Simulation summary

Q: What does HISS give for a C interstitial (C_i) in beta-gallium oxide (spin state with total moment 1 μB for defect charge +3 and 0 μB for defect charge +2, metastable form of the defect at charge +2) (remark: one charge is never the lowest (negative U); a lower electronic state was found; one vibration describes it poorly; such barriers missed their lab check, and real ones can be far lower)?
A: The classical capture barrier from the configuration-coordinate curves (electron capture at charge +3) is 0.00 eV and the Marcus capture barrier (electron capture at charge +3) is 0.00 eV.

Task: estimate the ωB97X-D3(BJ) result for gaseous ZnCl(NSi2H6) (name: chloro(disilylamido)zinc).
Answer: zero-point energy 1.588 eV

Q: What does r2SCAN+rVV10 give for one Pd atom on substrate-free monolayer 1H-WSe2 with a W-centred vacancy including three of its first-shell Se atoms (cut from the top face) (remark: this method missed its lab check)?
A: The binding energy (at its deepest site, against the free atom, positive if bound) is 4.96 eV, the energy relative to the free atom (at the transition state for passing through) is -4.41 eV, the energy relative to bulk Pd (at its deepest site) is -0.52 eV, the energy relative to bulk Pd (at the transition state for passing through) is 0.03 eV, the energy relative to an adatom on the pristine sheet (at its deepest site) is -2.70 eV and the energy relative to an adatom on the pristine sheet (at the transition state for passing through) is -2.15 eV.

Task: estimate the optB88-vdW//r2SCAN+rVV10 result for the reaction Ru(C6H6)(chd·H)* + H2 → RuH(C6H6)* + chd·H2 on amorphous Si3N4 with 4.3 NH2 and 4.3 NH per nm², carrying the product of N-H* + Ru(C6H6)(chd) → N-Ru(C6H6)(chd·H)* (slab cell with a surface area of 1.16 nm²) (remark: not checked against measurements; its edge-sharing tetrahedra may be unusually reactive; one patch of a glass that a learned potential made; other bonds change too; the precursor's own reaction is doubtful; the slab has a lower form).
Answer: reaction energy (from the separated reactants to the adsorbed products) -0.37 eV, reaction energy (from the separated reactants to the separated products) 1.83 eV and desorption energy of the gaseous product 2.20 eV

Q: What does r2SCAN give for Ta at the Mo(110)/TiN(111) coincidence interface with Ti-terminated TiN (one solute atom per 0.98 nm², with TiN strained 0.2% and -2.7% to fit a 14:13 surface-cell match at 0.8° rotation) (remark: this method missed its lab check; an idealized interface, with no sites tried inside the TiN)?
A: The Rice-Wang change in the work of separation per solute atom (negative if embrittling) (solute on the TiN fracture surface) is 2.50 eV and the change in the work of separation per area (solute on the TiN fracture surface) is 0.41 J/m².

Q: What does HSE06 give for vacancy-compensated P21/c HfO2 with 6.25 cation% Sr and 3.12% of the O sites empty (dopants filling adjacent cation layers in sequence, layer normal along c of the polar phase) (Hf30Sr2O62 supercell, zero stress) (remark: not checked against measurements)?
A: The calculated band gap (counting any defect levels) is 5.57 eV.

Q: What does r2SCAN+rVV10 give for a Ni substitutional on In (NiIn) in indium arsenide?
A: The unpaired electrons (charge -1) is 2 and the local moment on the Ni atom (charge -1, in its PAW sphere) is 1.17 μB.

Q: What does r2SCAN give for HfO2 (polar orthorhombic Pca2₁) doped with Sr on 3.12% of the cation sublattice and charge-balanced by vacancies on 1.56% of O sites (film constrained in plane to the (001) net of the polar phase, biaxially strained by -1%, own lowest-energy orientation, alloy modeled by one Hf31SrO63 SQS) (remark: not checked against measurements)?
A: The shortest edge of the pseudocubic cell is 4.985 Å, the middle edge of the pseudocubic cell is 5.115 Å and the longest edge of the pseudocubic cell is 5.207 Å.